Relaxed structures from a DFT study of C on As's site at the B core of the 90° Shockley partial in BAs (F-43m)

They can include metastable forms and reference structures, such as a clean host or a free molecule. Learned potentials proposed many of the starting structures, and made any amorphous part.

The defect in the dipole's cell (As287B288C, charge -1), relaxed in r2SCAN:
576
Lattice="16.5858 -16.6472 0.0114 18.557 16.6472 -0.0169 0 0 13.5337" pbc="T T T"
As 17.336 -14.208 0.028
B 19.248 -13.499 0.027
As 13.285 -11.446 0.023
As 19.157 -11.43 0.019
B 15.238 -10.74 0.023
B 21.075 -10.718 0.016
As 9.28 -8.68 0.026
As 15.203 -8.657 0.02
As 21.041 -8.665 0.013
B 17.161 -7.968 0.018
B 11.247 -7.946 0.021
As 17.178 -5.891 0.019
As 22.975 -5.942 0.006
As 11.26 -5.821 0.014
B 24.911 -5.304 0.022
B 7.265 -5.164 0.019
B 13.259 -5.169 0.018
B 19.139 -5.205 0.015
As 24.935 -3.277 0.023
As 30.624 -3.19 0.018
As 7.196 -3.072 0.02
As 13.34 -3.086 0.015
As 19.217 -3.131 0.018
B 26.842 -2.596 0.035
B 3.219 -2.431 0.03
B 15.345 -2.413 0.019
B 21.181 -2.447 0.01
As 21.353 -0.37 0.004
As 32.313 -0.371 0.015
As 15.522 -0.339 0.045
B 30.345 0.287 0.04
B 0.999 0.353 0.038
B 17.522 0.351 0.025
As 17.781 2.422 0.017
As 29.989 2.362 0.025
As 6.496 2.485 -0.001
As 12.093 2.592 0.006
B 25.816 2.986 0.007
B 19.775 3.115 0.014
B 31.931 3.122 0.017
B 14.022 3.192 0.003
As 25.844 5.113 0.005
As 14.082 5.239 0.005
As 19.887 5.191 0.011
B 27.839 5.837 0.01
B 16.024 5.91 0.006
B 21.873 5.873 0.013
As 10.255 7.978 -0.008
As 16.054 7.971 0.006
As 21.907 7.96 0.01
B 12.192 8.646 0.008
B 17.996 8.664 0.005
B 23.879 8.654 0.012
As 12.178 10.689 0.017
As 17.976 10.735 0.005
As 23.864 10.753 0.009
B 14.097 11.399 0.001
B 19.916 11.433 0.006
As 19.84 13.508 0.007
B 15.933 14.189 0.004
As 2.997 -0.341 0.065
B 6.742 0.403 0.061
B 11.664 0.597 0.149
B 10.039 0.737 0.522
As 9.361 2.479 1.525
B 7.375 5.947 1.649
As 14.414 -14.217 1.716
B 16.339 -13.502 1.717
As 16.241 -11.43 1.712
As 22.052 -11.414 1.699
B 12.256 -10.784 1.713
B 18.176 -10.734 1.709
As 12.235 -8.669 1.708
As 18.139 -8.662 1.707
As 23.94 -8.663 1.682
B 8.293 -7.955 1.717
B 14.21 -7.967 1.713
B 20.08 -7.969 1.704
B 25.88 -8.007 1.697
As 25.876 -5.979 1.702
As 14.227 -5.872 1.713
As 20.093 -5.904 1.705
As 8.29 -5.819 1.715
B 27.795 -5.284 1.723
B 16.209 -5.194 1.712
B 22.039 -5.228 1.698
B 10.259 -5.061 1.695
As 22.102 -3.159 1.701
As 27.79 -3.239 1.734
As 4.248 -3.105 1.725
As 16.286 -3.114 1.717
As 10.3 -2.895 1.653
B 24.05 -2.502 1.704
B 29.689 -2.506 1.714
B 6.206 -2.364 1.746
B 18.272 -2.428 1.711
B 12.362 -2.349 1.673
As 29.377 -0.468 1.711
As 18.441 -0.352 1.716
As 24.165 -0.409 1.692
B 20.426 0.338 1.699
B 33.246 0.344 1.698
B 14.585 0.371 1.75
As 26.743 2.281 1.73
As 3.653 2.449 1.71
As 14.875 2.438 1.711
As 20.727 2.407 1.703
B 28.876 2.964 1.707
B 16.847 3.122 1.709
B 22.769 3.074 1.701
B 5.54 3.173 1.696
B 11.184 3.29 1.688
As 28.829 5.105 1.701
As 16.958 5.196 1.701
As 22.855 5.164 1.703
As 11.206 5.3 1.694
B 24.861 5.826 1.71
B 13.141 5.933 1.697
B 18.924 5.89 1.701
As 13.157 7.974 1.699
As 18.964 7.967 1.699
As 24.881 7.953 1.704
B 15.089 8.661 1.697
B 20.925 8.662 1.7
As 15.069 10.72 1.695
As 20.912 10.746 1.7
B 16.993 11.423 1.695
B 22.867 11.457 1.702
As 16.919 13.492 1.692
B 18.833 14.2 1.695
As 18.626 16.292 1.699
As 12.555 -0.292 1.794
B 26.177 0.258 1.788
B 3.975 0.373 1.766
As 6.044 -0.277 1.851
B 30.377 0.294 3.339
B 8.375 3.233 3.276
As 8.35 5.27 3.315
As 17.341 -14.206 3.407
B 19.251 -13.494 3.407
As 13.29 -11.448 3.402
As 19.159 -11.428 3.399
B 15.241 -10.741 3.402
B 21.08 -10.728 3.392
As 9.279 -8.685 3.403
As 15.206 -8.66 3.4
As 21.044 -8.67 3.391
B 17.163 -7.969 3.398
B 22.975 -7.987 3.377
B 11.246 -7.949 3.392
As 17.181 -5.893 3.399
As 22.977 -5.944 3.386
As 11.253 -5.823 3.381
B 24.916 -5.312 3.385
B 13.247 -5.153 3.404
B 19.141 -5.205 3.396
B 7.321 -5.077 3.412
As 24.931 -3.289 3.386
As 30.64 -3.194 3.394
As 13.297 -3.056 3.414
As 19.219 -3.133 3.397
As 7.323 -2.915 3.426
B 3.202 -2.436 3.407
B 15.323 -2.407 3.412
B 21.18 -2.449 3.393
B 9.533 -1.962 3.384
As 21.333 -0.372 3.388
As 32.343 -0.368 3.389
As 2.985 -0.344 3.414
As 15.499 -0.333 3.442
B 23.287 0.289 3.377
B 1.009 0.354 3.397
B 17.517 0.353 3.417
As 23.711 2.349 3.413
As 11.966 2.425 3.392
As 17.784 2.424 3.399
As 29.997 2.365 3.381
As 6.507 2.502 3.396
B 25.822 2.984 3.442
B 13.938 3.113 3.397
B 19.779 3.116 3.394
B 31.939 3.122 3.384
As 25.846 5.111 3.421
As 14.047 5.194 3.39
As 19.891 5.195 3.392
B 27.841 5.833 3.395
B 16.002 5.883 3.391
B 21.879 5.88 3.391
B 10.259 5.964 3.378
As 10.256 7.991 3.385
As 16.042 7.953 3.387
As 21.916 7.974 3.39
B 12.195 8.65 3.389
B 17.988 8.653 3.39
B 23.896 8.679 3.391
As 12.185 10.69 3.394
As 17.971 10.727 3.386
As 23.894 10.798 3.391
B 14.105 11.397 3.392
B 19.91 11.426 3.389
As 19.832 13.502 3.386
B 15.947 14.189 3.385
B 26.835 -2.596 3.455
B 11.404 0.244 3.474
C 9.905 -0.399 3.635
B 7.015 0.488 3.647
As 26.601 -0.591 3.661
B 8.753 0.397 4.324
As 24.273 -0.551 4.941
As 9.235 2.462 4.94
As 29.541 -0.403 5.045
B 7.381 5.941 5.027
As 14.41 -14.22 5.098
B 16.338 -13.505 5.099
As 16.24 -11.432 5.095
As 22.05 -11.402 5.084
B 12.284 -10.749 5.091
B 18.176 -10.735 5.092
As 12.253 -8.653 5.084
As 18.138 -8.664 5.09
As 23.944 -8.659 5.062
B 8.291 -7.966 5.094
B 14.221 -7.959 5.089
B 20.079 -7.973 5.083
B 25.878 -7.985 5.083
As 25.877 -5.952 5.089
As 14.238 -5.871 5.089
As 20.092 -5.911 5.085
As 8.291 -5.84 5.092
B 27.813 -5.3 5.102
B 16.218 -5.193 5.09
B 22.035 -5.239 5.077
B 10.27 -5.116 5.07
As 27.806 -3.268 5.118
As 22.093 -3.186 5.079
As 4.222 -3.124 5.095
As 16.3 -3.116 5.092
As 10.318 -2.988 5.084
B 24.034 -2.564 5.069
B 29.676 -2.502 5.079
B 6.152 -2.376 5.095
B 18.286 -2.427 5.089
As 18.47 -0.352 5.095
B 20.454 0.341 5.085
B 33.277 0.345 5.075
B 3.878 0.373 5.108
B 14.532 0.377 5.136
As 26.998 2.332 5.125
As 14.871 2.438 5.093
As 20.726 2.413 5.087
As 3.65 2.456 5.084
B 16.848 3.121 5.087
B 22.751 3.09 5.085
B 28.968 3.078 5.088
B 5.54 3.194 5.083
B 11.132 3.195 5.071
As 11.182 5.244 5.067
As 16.958 5.196 5.084
As 22.849 5.175 5.085
As 28.884 5.166 5.083
B 13.122 5.907 5.079
B 18.925 5.886 5.083
B 24.85 5.85 5.09
As 13.149 7.957 5.078
As 18.964 7.963 5.081
As 24.874 7.961 5.084
B 15.087 8.644 5.078
B 20.924 8.655 5.082
As 15.075 10.7 5.074
As 20.906 10.737 5.08
B 16.996 11.419 5.079
B 22.857 11.443 5.081
As 16.929 13.491 5.074
B 18.845 14.2 5.081
As 18.664 16.295 5.083
B 12.341 -2.358 5.157
As 5.842 -0.297 5.151
B 27.572 0.29 5.217
As 12.432 -0.278 5.253
As 8.693 -0.293 6.476
B 9.137 -2.339 6.699
As 21.426 -0.378 6.741
B 23.466 0.294 6.716
B 30.423 0.295 6.738
As 23.753 2.362 6.747
B 8.358 3.237 6.652
As 8.332 5.272 6.712
As 17.342 -14.206 6.793
B 19.252 -13.495 6.789
As 13.291 -11.443 6.787
As 19.161 -11.425 6.782
B 15.243 -10.738 6.788
B 21.079 -10.709 6.773
As 9.284 -8.681 6.786
As 15.207 -8.656 6.784
As 21.048 -8.653 6.773
B 11.256 -7.961 6.772
B 17.165 -7.966 6.783
B 22.983 -7.966 6.757
As 17.183 -5.889 6.783
As 22.993 -5.915 6.769
As 11.274 -5.849 6.761
B 24.937 -5.256 6.781
B 7.259 -5.176 6.786
B 13.267 -5.178 6.784
B 19.146 -5.202 6.779
As 24.972 -3.204 6.788
As 30.648 -3.217 6.759
As 7.188 -3.089 6.781
As 13.358 -3.095 6.796
As 19.229 -3.128 6.78
B 26.918 -2.585 6.83
B 3.218 -2.431 6.798
B 15.359 -2.416 6.786
B 21.201 -2.449 6.772
As 32.372 -0.373 6.762
As 3.019 -0.339 6.829
As 15.55 -0.342 6.788
B 1.022 0.356 6.807
B 6.749 0.403 6.824
B 17.547 0.351 6.777
As 17.789 2.422 6.779
As 30.005 2.368 6.784
As 6.499 2.485 6.77
As 12.068 2.556 6.793
B 25.833 3.007 6.773
B 19.783 3.113 6.779
B 31.946 3.125 6.781
B 14 3.181 6.779
As 25.852 5.126 6.769
As 14.078 5.233 6.774
As 19.889 5.19 6.777
B 27.845 5.841 6.77
B 16.021 5.907 6.775
B 21.875 5.87 6.779
B 10.252 5.952 6.751
As 10.253 7.983 6.758
As 16.053 7.968 6.773
As 21.906 7.957 6.776
B 12.195 8.637 6.77
B 17.995 8.662 6.773
B 23.877 8.65 6.778
As 12.188 10.673 6.777
As 17.977 10.733 6.772
As 23.86 10.747 6.774
B 14.108 11.379 6.76
B 19.917 11.432 6.774
As 19.841 13.508 6.776
B 15.95 14.181 6.763
As 27.226 -0.583 7.056
B 11.596 0.57 7.063
B 9.955 0.566 7.789
As 29.481 -0.55 8.335
As 9.334 2.541 8.294
As 23.937 -8.65 8.443
B 10.283 -5.13 8.43
As 10.316 -3.019 8.381
B 11.182 3.311 8.449
B 7.368 5.965 8.404
As 14.415 -14.215 8.484
B 16.342 -13.501 8.484
As 16.242 -11.429 8.478
As 22.045 -11.396 8.457
B 12.259 -10.782 8.478
B 18.178 -10.731 8.475
As 12.239 -8.669 8.473
As 18.142 -8.659 8.473
B 8.293 -7.967 8.481
B 14.215 -7.971 8.479
B 20.084 -7.963 8.468
B 25.876 -7.996 8.459
As 25.874 -5.967 8.468
As 14.235 -5.878 8.481
As 20.101 -5.897 8.47
As 8.293 -5.843 8.473
B 27.812 -5.329 8.491
B 16.217 -5.195 8.477
B 22.051 -5.217 8.465
As 27.813 -3.31 8.52
As 4.245 -3.107 8.492
As 16.305 -3.114 8.482
As 22.123 -3.147 8.47
B 29.707 -2.577 8.457
B 24.077 -2.485 8.479
B 6.202 -2.371 8.505
B 12.391 -2.356 8.459
B 18.292 -2.428 8.475
As 18.487 -0.355 8.468
As 24.253 -0.402 8.466
As 12.732 -0.286 8.529
B 20.5 0.334 8.458
B 33.245 0.345 8.465
B 3.974 0.377 8.531
B 14.691 0.368 8.493
As 26.747 2.312 8.506
As 14.903 2.444 8.469
As 20.749 2.405 8.465
As 3.646 2.454 8.473
B 28.879 2.976 8.468
B 16.864 3.128 8.471
B 22.789 3.065 8.468
B 5.521 3.197 8.451
As 28.833 5.115 8.464
As 16.966 5.201 8.467
As 22.862 5.158 8.467
As 11.208 5.315 8.456
B 24.864 5.829 8.475
B 13.145 5.941 8.462
B 18.929 5.892 8.467
As 24.879 7.949 8.468
As 13.161 7.977 8.465
As 18.966 7.968 8.466
B 15.092 8.663 8.465
B 20.927 8.661 8.467
As 15.073 10.718 8.465
As 20.911 10.744 8.467
B 16.996 11.422 8.463
B 22.866 11.453 8.468
As 16.92 13.49 8.461
B 18.833 14.2 8.465
As 18.632 16.292 8.469
As 6.041 -0.272 8.622
B 26.231 0.282 8.58
As 9.86 -0.243 9.798
B 8.347 3.285 10.003
B 22.975 -7.983 10.145
B 9.406 -2.299 10.072
As 32.289 -0.378 10.129
B 30.26 0.298 10.123
As 12.035 2.491 10.132
As 8.335 5.303 10.075
B 10.253 5.976 10.137
As 10.254 7.999 10.149
As 17.336 -14.205 10.176
B 19.247 -13.492 10.175
As 13.283 -11.448 10.171
As 19.156 -11.426 10.167
B 15.239 -10.744 10.17
B 21.076 -10.721 10.159
As 9.282 -8.686 10.17
As 15.205 -8.662 10.169
As 21.043 -8.664 10.159
B 11.251 -7.953 10.163
B 17.164 -7.969 10.166
As 17.184 -5.892 10.167
As 22.979 -5.938 10.157
As 11.261 -5.836 10.15
B 24.916 -5.298 10.157
B 13.255 -5.163 10.171
B 19.146 -5.202 10.164
B 7.311 -5.113 10.173
As 24.945 -3.269 10.168
As 30.634 -3.197 10.18
As 13.319 -3.069 10.179
As 19.231 -3.128 10.166
As 7.3 -2.976 10.169
B 26.861 -2.6 10.199
B 3.201 -2.435 10.175
B 15.346 -2.408 10.175
B 21.196 -2.445 10.164
As 21.388 -0.371 10.175
As 2.977 -0.343 10.182
As 15.562 -0.335 10.2
B 23.376 0.286 10.191
B 0.998 0.355 10.168
B 11.798 0.407 10.193
B 17.56 0.351 10.176
As 17.8 2.424 10.16
As 23.727 2.352 10.192
As 29.972 2.374 10.15
As 6.469 2.561 10.153
B 25.82 3.005 10.216
B 13.983 3.15 10.156
B 19.791 3.113 10.156
B 31.929 3.116 10.151
As 25.846 5.122 10.188
As 14.068 5.216 10.153
As 19.896 5.193 10.156
B 27.842 5.836 10.163
B 16.016 5.897 10.157
B 21.882 5.875 10.156
As 16.048 7.963 10.156
As 21.916 7.968 10.156
B 12.197 8.643 10.159
B 17.991 8.658 10.157
B 23.893 8.669 10.158
As 12.187 10.674 10.172
As 17.972 10.731 10.157
As 23.889 10.781 10.156
B 14.101 11.393 10.162
B 19.91 11.428 10.157
As 19.829 13.503 10.156
B 15.938 14.185 10.151
As 26.64 -0.587 10.353
B 6.912 0.565 10.432
B 8.555 0.566 11.111
As 9.194 2.527 11.673
As 23.941 -8.661 11.835
B 10.276 -5.119 11.847
As 10.304 -3.001 11.824
B 33.213 0.341 11.845
B 11.135 3.194 11.812
As 11.179 5.25 11.822
As 16.966 5.199 11.849
B 7.377 5.942 11.8
B 13.125 5.91 11.843
B 18.93 5.888 11.849
As 13.149 7.96 11.85
As 18.966 7.965 11.848
B 15.086 8.65 11.848
B 20.926 8.655 11.849
As 20.907 10.738 11.847
B 16.991 11.424 11.847
B 22.86 11.442 11.847
As 16.918 13.497 11.849
B 18.836 14.201 11.848
As 18.629 16.293 11.843
As 14.394 -14.221 11.867
B 16.329 -13.51 11.868
As 16.235 -11.436 11.864
As 22.042 -11.393 11.858
B 12.278 -10.746 11.865
B 18.172 -10.738 11.861
As 18.135 -8.666 11.859
As 12.249 -8.646 11.86
B 8.291 -7.969 11.864
B 14.22 -7.959 11.86
B 20.076 -7.976 11.854
B 25.875 -7.99 11.85
As 25.869 -5.96 11.858
As 14.236 -5.873 11.86
As 20.089 -5.912 11.856
As 8.293 -5.844 11.862
B 27.804 -5.3 11.87
B 16.216 -5.192 11.859
B 22.032 -5.24 11.851
As 27.786 -3.269 11.885
As 22.093 -3.182 11.856
As 4.227 -3.124 11.859
As 16.302 -3.115 11.862
B 24.033 -2.565 11.862
B 29.65 -2.497 11.863
B 6.163 -2.369 11.858
B 18.287 -2.427 11.857
B 12.35 -2.348 11.887
As 24.296 -0.543 11.88
As 18.468 -0.351 11.867
As 29.46 -0.409 11.865
As 5.796 -0.285 11.923
B 20.446 0.342 11.854
B 27.525 0.298 11.922
B 3.848 0.371 11.886
B 14.595 0.374 11.897
As 26.986 2.336 11.881
As 14.895 2.444 11.852
As 20.723 2.412 11.855
As 3.64 2.459 11.856
B 16.863 3.124 11.85
B 22.745 3.09 11.856
B 28.955 3.081 11.863
B 5.524 3.213 11.854
As 22.847 5.173 11.854
As 28.878 5.168 11.853
B 24.848 5.849 11.861
As 24.874 7.959 11.854
As 15.068 10.709 11.85
As 12.55 -0.261 11.958
As 8.644 -0.281 13.095
B 8.357 3.231 13.421
B 22.973 -7.986 13.531
B 9.151 -2.313 13.456
As 26.615 -0.583 13.515
B 23.327 0.287 13.511
As 23.714 2.348 13.525
As 8.337 5.268 13.49
B 10.256 5.945 13.518
